DFT results

Task: estimate the vdW-DF3-opt1 result for SiSn [C2, #5].
Answer: theoretical bandgap 0.22 eV

Task: estimate the GGA-PBEsol result for Pd13Ni2 [P-1].
Answer: theoretical bandgap 0.00 eV

In the lab, CuCaO2 (P4/mmm) shows a band gap of 1.5 eV.
Task: estimate the GGA-PBEsol result for CuCaO2 [Cmcm, #63].
Answer: theoretical bandgap 0.00 eV

Task: estimate the HSE12s result for Sr2AuBi [Fm-3m].
Answer: theoretical bandgap 0.57 eV

Task: estimate the HSE result for Ta3SrBa3NaO12 [R-3m, #166].
Answer: theoretical bandgap 4.65 eV

Task: estimate the HISS result for the (0 1 0) face of HgCd2S2Te [Imm2, #44] (12.9 Å film).
Answer: theoretical bandgap 1.64 eV

Task: estimate the GGA-PBEsol result for Sn6Te5 [C2/m, #12].
Answer: theoretical bandgap 0.00 eV

Q: What does rev-vdW-DF2 give for 1T-CrS2?
A: The theoretical bandgap is 0.00 eV.